Computed values

With r2SCAN+U, we obtain for CsK2VF6 (P21/c) a valence-band separation Ev1 − Ev2 within the VBM spin channel of 0.00 eV.

Calculations on FeIr5 (#65) with r²SCAN yield a bulk modulus B of 327 GPa.